Crystal	System	Functional	Remark	Result
Sb on Ru's site in amorphous Ru72B28	mean over sites	RPBE on r2SCAN geometries	not checked against measurements; a learned potential made the glass; some hops differ from the host atom's; sites were chosen for an easy hop of the host's atom	Eb(solute–V_Ru), neighbouring pair, positive for attraction 0.51 eV
substitutional B on the Ru site in amorphous Ru37Ta37N26	averaged over sites	r²SCAN	not checked against measurements; a learned potential made the glass; only 1 site gave a value; sites were chosen for an easy hop of the host's atom	Eb(solute–V_Ru), neighbouring pair, positive for attraction 0.53 eV; vacancy-mechanism activation energy referenced to Ru self-diffusion, ΔEm − Eb with Eb positive for attraction -0.97 eV
substitutional B on the Ru site in amorphous Ru50Ti50	averaged over sites	RPBE on r2SCAN geometries	not checked against measurements; a learned potential made the glass; only 1 site gave a value; sites were chosen for an easy hop of the host's atom	Eb(solute–V_Ru), neighbouring pair, positive for attraction -0.26 eV; energy barrier for hopping into an adjacent Ru vacancy 0.60 eV
substitutional Y on the Ru site in amorphous Ru37Ta37N26	averaged over sites	RPBE on r2SCAN geometries	not checked against measurements; a learned potential made the glass; some hops differ from the host atom's; only 1 site gave a value; sites were chosen for an easy hop of the host's atom	Eb(solute–V_Ru), neighbouring pair, positive for attraction 0.23 eV
substitutional Sn on the Ru site in amorphous Ru70Ta30	averaged over sites	RPBE on r2SCAN geometries	not checked against measurements; a learned potential made the glass; sites were chosen for an easy hop of the host's atom	Eb(solute–V_Ru), neighbouring pair, positive for attraction 0.66 eV
substitutional Hf on the Ru site in amorphous Ru80P20	averaged over sites	RPBE on r2SCAN geometries	not checked against measurements; a learned potential made the glass; sites were chosen for an easy hop of the host's atom	Eb(solute–V_Ru), neighbouring pair, positive for attraction 0.28 eV
substitutional W on the Ru site in amorphous Ru46W28N26	averaged over sites	RPBE on r2SCAN geometries	not checked against measurements; a learned potential made the glass; only 1 site gave a value; sites were chosen for an easy hop of the host's atom	Eb(solute–V_Ru), neighbouring pair, positive for attraction 0.05 eV; vacancy-mechanism activation energy referenced to Ru self-diffusion, ΔEm − Eb with Eb positive for attraction -0.56 eV
substitutional Re on the Ru site in amorphous Ru80P20	averaged over sites	r²SCAN	not checked against measurements; a learned potential made the glass; sites were chosen for an easy hop of the host's atom	Eb(solute–V_Ru), neighbouring pair, positive for attraction -0.05 eV; energy barrier for hopping into an adjacent Ru vacancy 1.16 eV
substitutional V on the Ru site in amorphous Ru50Ti50	averaged over sites	r²SCAN	not checked against measurements; a learned potential made the glass; sites were chosen for an easy hop of the host's atom	Eb(solute–V_Ru), neighbouring pair, positive for attraction -0.23 eV; energy barrier for hopping into an adjacent Ru vacancy 0.51 eV
substitutional Mo on the Ru site in amorphous Ru50Ta50	averaged over sites	RPBE on r2SCAN geometries	not checked against measurements; a learned potential made the glass; only 1 site gave a value; sites were chosen for an easy hop of the host's atom	Eb(solute–V_Ru), neighbouring pair, positive for attraction -0.13 eV
substitutional Ti on the Ru site in amorphous Ru50Ti50	averaged over sites	r²SCAN	not checked against measurements; a learned potential made the glass; only 2 sites gave a value; sites were chosen for an easy hop of the host's atom	Eb(solute–V_Ru), neighbouring pair, positive for attraction -0.43 eV; energy barrier for hopping into an adjacent Ru vacancy 0.56 eV